We ran PBE on Ru in Fm-3m and found that its electronic DOS in a window of about ±0.2 eV centered on the Fermi energy is 1.124 states/eV per atom, its avg. Fermi velocity v<sub>F</sub> is 6.607 10⁵ m/s, its G<sub>Hill</sub> is 186.4 GPa, its E<sub>VRH</sub> is 466.3 GPa, its elastic constant C<sub>11</sub> is 473.5 GPa and its elastic constant C<sub>12</sub> is 231.6 GPa. Experiment gives Ru (P63/mmc) a shear modulus of 172 GPa and a Young's modulus of 422 GPa (annealed).

We ran PBEsol on WReS4 in P-6m2 and found that its electronic DOS in a window of about ±0.2 eV centered on the Fermi energy is 0.609 states/eV per atom and its largest on-site spin moment is 0.000 μ_B.

We ran vdW-DF-C09 on Fe₂BiTiO₆ in R3 and found that its electronic DOS in a window of about ±0.2 eV centered on the Fermi energy is 0.809 states/eV per atom, its degree of spin polarisation around E<sub>F</sub> is 18.72 % and its largest on-site spin moment is 3.658 μ_B.

We ran PBE on L12 Fe<sub>3</sub>Ga (uniaxial strain ∥ [001]: -0.8%) and found that its electronic DOS in a window of about ±0.2 eV centered on the Fermi energy is 0.462 states/eV per atom, its degree of spin polarisation around E<sub>F</sub> is -34.35 %, its largest on-site spin moment is 2.408 μ_B, its strain energy is 0.116 meV per atom and its longitudinal stress in uniaxial tension (+) or compression (−) is -0.340 GPa. Experimentally, unstrained Fe3Ga (Fm-3m) has an ordered moment of 2.18 μB (for Fe, 298 K, site D).

When NbWTe₄ in P-6m2 (+2% biaxial strain in (0001), no Poisson relaxation) is calculated with optB88-vdW, the electronic DOS in a window of about ±0.2 eV centered on the Fermi energy is 0.558 states/eV per atom.

We ran PBEsol on ordered Sn<sub>0.25</sub>Ge<sub>0.625</sub>Si<sub>0.125</sub> in P3m1 and found that its electronic DOS in a window of about ±0.2 eV centered on the Fermi energy is 0.124 states/eV per atom.

When Sr<sub>2</sub>ZrRuO<sub>6</sub> in I4/m is calculated with r2SCAN (remark: doubtful: the average over energy may be far from the value at the Fermi level itself, and can even change the other way), the electronic DOS in a window of about ±0.2 eV centered on the Fermi energy is 0.277 states/eV per atom.

We ran rSCAN on Ta4Nb2N3 in Cm and found that its electronic DOS in a window of about ±0.2 eV centered on the Fermi energy is 0.345 states/eV per atom.

When HfSi in Cmmm (on the lattice of TiSi) is calculated with PW91, the electronic DOS in a window of about ±0.2 eV centered on the Fermi energy is 0.315 states/eV per atom and the avg. Fermi velocity v<sub>F</sub> is 7.001 10⁵ m/s.

When HfV<sub>3</sub>Si<sub>4</sub> in Pm (keeping the HfTi<sub>3</sub>Si<sub>4</sub> lattice) is calculated with PBE, the electronic DOS in a window of about ±0.2 eV centered on the Fermi energy is 0.858 states/eV per atom.

We ran revTPSS on ScAg<sub>2</sub> in P6/mmm (at 3 gigapascals) and found that its electronic DOS in a window of about ±0.2 eV centered on the Fermi energy is 0.915 states/eV per atom and its avg. Fermi velocity v<sub>F</sub> is 4.167 10⁵ m/s.

When MoP in F-43m is calculated with TPSS, the electronic DOS in a window of about ±0.2 eV centered on the Fermi energy is 0.695 states/eV per atom, the avg. Fermi velocity v<sub>F</sub> is 2.766 10⁵ m/s, the degree of spin polarisation around E<sub>F</sub> is -46.45 % and the largest on-site spin moment is 0.761 μ_B.

We ran PBE+D3 on AlCu in R-3m and found that its electronic DOS in a window of about ±0.2 eV centered on the Fermi energy is 0.300 states/eV per atom and its avg. Fermi velocity v<sub>F</sub> is 9.800 10⁵ m/s.

We ran PBE on ZrNiSi<sub>2</sub> in P4/mmm and found that its electronic DOS in a window of about ±0.2 eV centered on the Fermi energy is 0.478 states/eV per atom.

When LiAgPtSn in F-43m is calculated with PBEsol, the electronic DOS in a window of about ±0.2 eV centered on the Fermi energy is 0.312 states/eV per atom, the avg. Fermi velocity v<sub>F</sub> is 10.38 10⁵ m/s, the G<sub>Hill</sub> is 19.71 GPa, the E<sub>VRH</sub> is 55.95 GPa, the elastic constant C<sub>11</sub> is 117.2 GPa and the elastic constant C<sub>12</sub> is 114.6 GPa.

We ran PBE on MgPbF<sub>6</sub> in P4/mmm (at 4.5 gigapascals) and found that its electronic DOS in a window of about ±0.2 eV centered on the Fermi energy is 0.301 states/eV per atom.